Au<sub>4</sub>In<sub>2</sub>SnSb (space group Pmm2, No. 25); HSE06; energy of formation -0.1 eV per atom